| formula | space group | case | theory | result |
|---|---|---|---|---|
| praseodymium zinc tungsten nitride PrZn₃WN₅ | P2₁/c | - | DFT (r2SCAN) | formation energy -0.59 eV per atom |
| Hf₄Mo₃Mn₅ intermetallic | P-6m2 | - | DFT (r2SCAN) | density 10.54 g/cm³; energy above competing phases 16 meV/atom; cohesive energy 5.04 eV/atom; states at Fermi level 0.75 per eV per atom |
| gold titanium silicide Au₂TiSi | Pmmm | - | DFT (r2SCAN) | magnetic moment 0.00 μB per atom |
| YCo2Cu3 | P6/mmm | - | DFT (r2SCAN) | shear modulus 53 GPa; Young's modulus 140 GPa |
| Y4Co19Ir | Amm2 | - | r2SCAN with spin-orbit coupling in second variation | orbital moment of the most magnetic atom in r2SCAN 0.082 μB |
| WMn₃ intermetallic | Cmcm | - | DFT (r2SCAN) | volume 14.1 Å³ per atom |
| SrAs₂O₆ | P-31m | - | hybrid DFT (HSE06) | computed least direct gap 5.95 eV |
| yttrium indium oxide YIn₃O₆ | Ibca | - | DFT (r2SCAN) | computed least direct gap 2.20 eV |
| potassium vanadium telluride KV₂Te₂ | I4/mmm | (001)-oriented surface | r2SCAN+rVV10 | surface energy 0.42 J/m² |
| Ca₂LuY₂Co₅C₅ | Pmmm | - | DFT (r2SCAN) | volume 15.4 Å³ per atom |
| strontium iron nitride SrFeN₂ | P2₁ | - | r2SCANh | formation energy -0.49 eV per atom |
| Fe₃VSeS₃ | Cc | - | r2SCAN+D4 | shear modulus 43 GPa; Young's modulus 111 GPa |
| silver manganese vanadium sulfide Ag₂MnV₃S₈ | P2₁3 | - | r2SCAN+rVV10 | volume 18.5 Å³ per atom |
| HfTiC | P4/mmm | - | DFT (r2SCAN) | formation energy -0.64 eV per atom |
| Zr3CO4 | C2/m | - | r2SCAN+rVV10 | formation energy -3.02 eV per atom |
| HfVZn₂ intermetallic | R-3m | - | DFT (r2SCAN) | magnetic moment 0.00 μB per atom |
| indium aluminum tin nitride InAlSn₃N₄ | P3m1 | - | r2SCAN+rVV10 | formation energy -0.34 eV per atom |
| titanium tantalum fluoride TiTaF₇ | I4/mmm | - | r2SCAN+U+rVV10 | density 5.40 g/cm³ |
| Cs2RbNbSe4 | Cmc21 | - | HSEsol | computed band gap 2.81 eV |
| SrBC₂ | Pnma | - | r2SCAN+rVV10 | volume 13.6 Å³ per atom |
| nickel copper phosphide NiCu₄P₂ | Cmcm | - | r2SCAN+rVV10 | formation energy -0.16 eV per atom |
| NiSi₂Sb | P-3 | - | r2SCAN+rVV10 | magnetic moment 0.00 μB per atom |
| beta-Ca2SiO4 | P21/c | - | DD-r2SCANH | computed band gap 8.47 eV |
| thorium chromium germanide ThCr₂Ge₂ | I4/mmm | - | DFT (PBEsol) | shear modulus 36 GPa; Young's modulus 99 GPa |